Crystal, Symmetry, Case, Theory, Remark, Result
amorphous SiO2 with an amorphous Al2O3 overlayer, -, "O vacancy (charge +2; 4.4 Å into the amorphous Al2O3 from the interface; nearest its centre are O at 1.6 Å, Al at 1.8 Å and Al at 1.9 Å) in a stack", PBEsol on HSE06 geometries, atoms' shifts narrowly missed their lab check; one small model of the interface; includes a wider rearrangement of the stack, "initial-state O 1s BE with the defect minus that without it, for one atom 2.6 Å from the defect center 0.92 eV; initial-state O 1s BE with the defect minus that without it, for one atom 2.7 Å from the defect center 2.85 eV; initial-state Al 2p BE with the defect minus that without it, for one atom 2.9 Å from the defect center 0.94 eV; initial-state O 1s BE with the defect minus that without it, for one atom 2.9 Å from the defect center 0.71 eV; initial-state O 1s BE with the defect minus that without it, for one atom 3.1 Å from the defect center 0.84 eV; initial-state O 1s BE with the defect minus that without it, for one atom 3.3 Å from the defect center -0.68 eV"
gas-phase ion-pair formation e⁻ + AsCl2(NHMe) → AsCl2⁻ + NHMe⁺ (rearranged) + e⁻, -, -, CCSD(T)//ωB97X-D3(BJ), not checked against measurements; a ground state's spin is unsure, thermochemical threshold at 0 K 7.00 eV
Mn4 cluster adsorbed on the clean (-111) surface of monoclinic HfO2, -, "most favorable adsorption geometry found, cluster unreacted with the surface", PBEsol, the same calculation in r2SCAN+rVV10 missed its lab check; the program warned about an electronic state; its magnetic state differs between methods, energy released per atom on forming the adsorbed cluster from free gas-phase atoms (positive if exothermic) 2.42 eV; dissociation energy into adsorbed 2-atom and 2-atom clusters 1.78 eV
dissociative attachment process e + TeOBr2 → Br + TeOBr⁻ in the gas phase, -, -, CCSD(T)//ωB97X-D3(BJ), not checked against measurements; a ground state's spin is unsure, thermochemical threshold at 0 K -0.24 eV
amorphous In-Ga-Zn oxide (In:Ga:Zn = 1:3:2), -, "O atom (of a hydroxyl; neighbours Zn at 2.04 Å (which has 4 O), In at 2.19 Å (6 O), In at 2.33 Å (5 O); H at 0.986 Å; 0.99 Å from the defect) at interstitial H (charge -1; as a hydroxyl; nearest metals Zn at 2.5 Å, In at 2.7 Å, Ga at 2.8 Å, In at 2.8 Å and In at 3.0 Å)", HSE06 ΔSCF on r2SCAN geometries, "a learned potential made the glass; metals trap two of the electrons, and in HSE06 such forms are almost never as stable as charge +1; includes a lasting rearrangement of the glass; without the cell's charged background, about 0.2 eV higher per unit of positive charge", O 1s core-level shift (CLS) from the mean O binding energy in the pristine film 1.18 eV
cubic boron arsenide, "F-43m, no. 216", "vacancy on the B sublattice adjacent to an interstitial H atom (V(B)–H(i)), lowest-energy configuration for each charge state", HSE06, not checked against measurements, "Fermi level above EV at which the stable charge state changes between -1 and -2, for a hydrostatic volume change of -1.5% 1.115 eV; Fermi level above EV at which the stable charge state changes between -1 and -2, for a hydrostatic volume change of +1.5% 1.094 eV; Fermi level above EV at which the stable charge state changes between -1 and -2, for the lowest-energy defect orientation at +1% strain under uniaxial stress along [110] 1.065 eV"
gaseous methanesulfonic acid (MeSO3H), -, "C atom (bonded to 3 H and S), isolated molecule", r2SCAN+rVV10, -, length of the C–H bond 1.09 Å; length of the C–S bond 1.77 Å
CH2C(CH)OH(a) → CH2C(CH)O(a) + H(a) on the Ni(111) facet, -, -, harmonic transition-state theory on RPBE//rev-vdW-DF2, -, "log10(kf/s⁻¹) at 200 °C 3.2; log10(kf/s⁻¹) at 300 °C 5.0; log10(kf/s⁻¹) at 400 °C 6.2; common logarithm of the rate constant of the back reaction in s⁻¹ per site, at 300 °C and unit coverages 7.0"
amorphous InGaZnO4 generated with a cooling rate of 3 K/ps, -, "O atom (bonded to 1 In and 3 Ga; 3.70 Å from the defect) at interstitial H (charge -1; as H on metal; nearest metals Ga at 1.7 Å, Zn at 1.8 Å, Ga at 2.5 Å, In at 2.9 Å and In at 3.2 Å)", r2SCAN, such values missed their lab check; a learned potential made the glass; usually not the lowest form at this charge, C_Q (e²qQ/h) of ¹⁷O 2.48 MHz; ηQ 0.76
nitrided SiO2 on the polar faces of 4H-SiC, -, Si atom (bonded to 3 O at 1.61 to 1.64 Å and 1 Si at 2.57 Å; 1.3 Å from the defect's centre; 4.6 Å into the amorphous SiO2 from the interface at the Si face (0001) of 4H-SiC) at an O vacancy (charge 0; 4.6 Å into the amorphous SiO2 from the interface at the Si face (0001) of 4H-SiC) in a stack, PBEsol ΔSCF on HSE06 geometries, atoms' shifts narrowly missed their lab check; one small model of the interface; the frozen core made Si's shifts 12% too large in test molecules, Si 2p CLS vs. the same atom with the defect absent -0.62 eV; initial-state component of the Si 2p CLS vs. the same atom in the defect-free cell -0.06 eV; final-state term of ΔEB(Si 2p) relative to the same atom in the defect-free model -0.56 eV
Ag_6 cluster on TiN(111) with O at 100% of the next-layer N sites, -, "most favorable adsorption geometry found, cluster unreacted with the surface", PBEsol, the same calculation in r2SCAN+rVV10 missed its lab check; an idealized termination, island binding energy per atom with respect to well-separated adatoms (> 0 if bound) 0.82 eV; ΔE for detaching one adatom to infinite separation on the surface 1.19 eV; excess energy per atom relative to the bulk metal 1.16 eV; energy released per atom on forming the adsorbed cluster from free gas-phase atoms (positive if exothermic) 1.93 eV; dissociation energy into adsorbed 4-atom and 2-atom clusters 1.83 eV; dissociation energy into adsorbed 3-atom and 3-atom clusters 0.86 eV
solid C9H27ClSi4 (SMILES C[Si](C)(C)[Si](Cl)([Si](C)(C)C)[Si](C)(C)C), -, "molecular crystal, space group Pa-3, 8 formula units per primitive cell", rev-vdW-DF2, this method missed its lab check on differences between like compounds; this functional's sublimation energies depend on the pseudopotentials, electronic sublimation energy (no vibrational corrections) 99.1 kJ mol⁻¹; ΔH_sub(298 K) estimated as ΔE_static − 2RT 94.1 kJ mol⁻¹; cohesive energy of the crystal relative to unrelaxed molecules 104.6 kJ mol⁻¹; ΔE_intra (crystal conformation → relaxed gas-phase conformation) -5.5 kJ mol⁻¹
orthorhombic PtBi2 (platinum dibismuthide), "Pbca, no. 61", r2SCAN-optimized geometry with lattice parameters a < b < c, r2SCAN with spin–orbit coupling + Boltzmann transport with a constant relaxation time, "the same calculation in r2SCAN missed its lab check on Hall coefficients for a constant mean free path; without dispersion, so weakly bound layers or chains may lie too far apart", "ordinary RH at 295 K (H ∥ a, low-field limit, negative if electron-like) -13.5 ×10⁻¹⁰ m³/C; ordinary RH (B ∥ b, B → 0, 295 K) -83.5 ×10⁻¹⁰ m³/C; ordinary Hall coefficient R0 in the low-field limit (T = 295 K, H ∥ c, negative for electrons) -30.7 ×10⁻¹⁰ m³/C; ordinary RH at 295 K (low-field limit, directional average, negative if electron-like) -42.6 ×10⁻¹⁰ m³/C"
loss of I⁻ from SiH2I on gas-phase electron attachment to leave neutral SiH2, -, -, r2SCAN-D4//ωB97X-D3(BJ), not checked against measurements, thermochemical threshold at 0 K -0.36 eV
"Ge-doped In2O3 (Ia-3, 6.25% of In sites substituted, 1.9×10²¹ cm⁻³)", -, "periodic neutral impurity centers of point group -3, first coordination shell of 6 O, pristine r2SCAN lattice vectors, non-SOC calculation", HSE06 on r2SCAN geometries, "not checked against measurements; another form is close in energy, and other methods may prefer it", doping-induced shift of the lowest VBM-derived level -0.084 eV; spectral weight of the lowest sublevel of the split valence band edge 15 %; energy shift upon doping of the second-lowest component of the split valence band maximum -0.017 eV; spectral weight (SW) of the second lowest of the levels split from the top of the valence band 71 %
isolated slab of 4 cation layers cleaved from bulk rutile GeO2 (P42/mnm) along the (110) plane, -, "2×1 slab, coverage of 4 H2O per 36 Å² on each face", PBEsol on r2SCAN+rVV10 geometries, not checked against measurements; some molecules are loosely bound and turn easily; sensitive to the arrangement of H, abs(E_vac(top face) − E_vac(bottom face)) 0.01 eV
"aqueous conversion of [Fe(HCO3)(OH)(H2O)4]⁺ (octahedral, sextet, ligand bound by 1 O, protonated at O) to [Fe(HCO3)(OH)(H2O)3]⁺ (octahedral, sextet, ligand bound by 2 O, protonated at O)", -, "balanced by liquid water; ligand, in any protonation state: carbonate", PBE0-D3(BJ)/SMD//B3LYP-D4 with no outer waters, not checked against measurements, standard Gibbs free energy change at 25 °C 5.4 kJ mol⁻¹
one Ta atom on free-standing monolayer 1T-HfSe2 with one Se vacancy in the upper face, -, -, HSE06+rVV10 on r2SCAN+rVV10 geometries, not checked against measurements; may not be converged, "top-to-bottom penetration barrier (Eb) from the as-landed adsorbed state 1.67 eV; Ea for penetration of the sheet from below, from the landing site 2.07 eV"
cubic indium phosphide, "F-43m, no. 216", "In-site Ge adjacent to a vacancy on the In sublattice (Ge(In)–V(In)), at the lowest point of the migration energy curve", DD-r2SCAN, the same calculation in r2SCAN missed its lab check, "min eig(Pij), elastic dipole tensor, q = -2, EF − E_VBM = 0 (positive for expansion) -15.1 eV; P2 (principal elastic dipole components ordered P1 ≤ P2 ≤ P3, positive = expansive), q = -2, EF = E_VBM -14.5 eV; P1 in the -2 charge state for EF = Ev (elastic dipole principal values ordered P1 ≥ P2 ≥ P3, positive for dilatation of the crystal) -12.5 eV"
AcOOH-mediated oxidation of the silicon model compound Si(SiH3)2(OH)–SiH3 at its Si–Si bond in water, -, "3 additional explicit water molecules, 1 M etchant, stepwise oxidation", ωB97M-V/C-PCM//B3LYP-D4, this method missed its lab check, Gibbs free energy barrier at 25 °C (largest rise from the reactants or any preceding minimum) 94.8 kJ mol⁻¹; common logarithm of the transition-state theory (TST) rate per bond per second in 1 molar etchant at 25 °C -3.8
cubic Nb (niobium), "Im-3m, no. 229", "tensile loading in the [100] direction, uniaxial stress state", PBEsol, -, Cauchy stress at 1% tensile strain 1.81 GPa; Cauchy stress at 2.5% tensile strain 4.33 GPa; Cauchy stress at 5% tensile strain 7.99 GPa
"dimerized Si(100) (2×1) fully covered by OH/H pairs, one per dimer, with the OH groups in line along one side of the row", -, "Hf atom (in C6H16HfN2; bonded to 2 N, and to 2 O of the surface) of the adsorbed product of the step O-H* + O-Hf(NEtMe)3* → (O)2Hf(NEtMe)2* + HNEtMe (earlier: Hf(NEtMe)4 binds at O-H and loses NEtMe as HNEtMe), surface coverage 0.85 nm⁻²", r2SCAN+rVV10, the product may have lower forms, length of the Hf–N bond 2.01 Å; shortest adsorbate–surface Hf–O distance 1.97 Å; longest Hf–O bond length to the surface 1.99 Å; height above the topmost non-hydrogen atom of the adsorbate-free surface 1.1 Å
trigonal Nb2N (diniobium nitride), "P-31m, no. 162", "W diffusion by exchange with a vacancy, Nb sublattice, paired with V_Nb, rich limits at the elemental references or the onset of spontaneous vacancy formation, other compounds not considered", r2SCAN, this method missed its lab check; diffusion in real samples may be far faster, Nb-rich activation energy for diffusion via equilibrium vacancies 6.34 eV; N-rich activation energy for diffusion via equilibrium vacancies 4.76 eV
amorphous indium gallium zinc oxide with an atomic ratio of In:Ga:Zn = 2:1:1, -, "Ga atom (bonded to 5 O; to 4 O without the defect; 3.09 Å from the defect) at interstitial H (charge -1; as a hydroxyl; nearest metals Ga at 2.4 Å, In at 2.5 Å, In at 2.6 Å, Zn at 2.7 Å and In at 3.0 Å)", LAK on r2SCAN geometries, "such values missed their lab check; a learned potential made the glass; it may ionize in a larger cell; metals trap two of the electrons, and in HSE06 such forms are almost never as stable as charge +1", ⁷¹Ga quadrupole coupling constant (C_Q) 18.0 MHz
"O_i defect in amorphous In-Zn oxide, cation ratio In:Zn = 5:1", -, "charge 0, as a peroxide ion, with O bonded to Zn at 1.95 Å, In at 2.36 Å, and O bonded to Zn at 2.12 Å, In at 2.15 Å", r2SCAN, a learned potential made the glass, "O–O bond distance 1.498 Å; ω_max of the defect (harmonic, host fixed) 835 cm^-1; average partial charge of that oxygen from Bader analysis -0.71 e"
H2/hydroxylated β-Ga2O3(010) with terminal and bridging OH coverages of 5.8 and 5.8 nm⁻² respectively, -, "non-dissociative adsorption, θ = 0.73 nm⁻²", ωB97M-V//r2SCAN+rVV10, not checked against measurements, E_ads (negative for stable adsorption) -0.13 eV
gaseous CoCp(CO), -, name: carbonyl(cyclopentadienyl)cobalt, ωB97M-V//ωB97X-D3(BJ), -, vertical ionization potential 7.47 eV
H2S adsorbed on low-cristobalite SiO2(101) with a surface OCH3 density of 4.9 nm⁻², -, "non-dissociative adsorption, θ = 0.61 nm⁻²", r2SCAN+rVV10, "not checked against measurements; distant slab atoms move, so it may depend on the cell's size", E_ads (negative for stable adsorption) -0.31 eV
amorphous Ga-Zn-O with Ga:Zn = 1:2, -, "O atom (bonded to 2 Ga and 1 Zn; 3.54 Å from the defect) at interstitial H (charge -1; as a hydroxyl; nearest metals Zn at 2.3 Å, Zn at 2.4 Å, Ga at 2.6 Å, Ga at 2.6 Å and Ga at 2.9 Å)", r2SCAN, "such values missed their lab check; a learned potential made the glass; metals trap two of the electrons, and in HSE06 such forms are almost never as stable as charge +1", C_Q (e²qQ/h) of ¹⁷O 5.10 MHz; ηQ 0.60
pristine (101) facet of anatase TiO2, -, "surface Ti atom (bonded to 5 O, and to Cl of the adsorbate; 0.7 Å below the adsorbate-free surface's top heavy atom; one of 3 alike) beside the adsorbed product of the step MoO2Cl* → MoO2* + Cl* (earlier: MoO2Cl2 dissociates at its bond to Cl), surface coverage 0.86 nm⁻²", PBEsol ΔSCF on r2SCAN+rVV10 geometries, "its lab check passed, but had no case like this; the product may have lower forms; less sure for a transition metal in a compound", Ti 2p3/2 CLS relative to the substrate component 0.07 eV
polar orthorhombic (Pca21) Hf0.5Zr0.5O2 with Ge on 6.25% of the cation sites, -, "(111) film at -2% biaxial strain, one quasi-random Hf15Zr15Ge2O64 cell, uniform polarization reversal with oxygen crossing the cation planes, through Pbcm", r2SCAN, not checked against measurements, "ferroelectric switching barrier 149.9 meV per formula unit; energy offset of the reversed-polarization state from the starting state, without dopant migration -7.4 meV per formula unit; half the switched polarization along c 76.9 μC/cm2"
amorphous Ga-Zn-O with Ga:Zn = 5:1, -, "O atom (bonded to 3 Ga; 3.86 Å from the defect) at interstitial H (charge -1; as H on metal; nearest metals Zn at 1.7 Å, Ga at 1.7 Å, Zn at 3.1 Å, Ga at 3.2 Å and Zn at 3.2 Å)", r2SCAN, "not checked against measurements; a learned potential made the glass; usually not the lowest form at this charge; includes a lasting rearrangement of the glass; without the cell's charged background, about 0.2 eV higher per unit of positive charge; with the core hole its sign may differ", "initial-state O 1s binding energy relative to the average for oxygen in the defect-free film -0.49 eV; initial-state contribution to the O 1s binding energy shift, referenced to the same atom with no defect present -0.14 eV"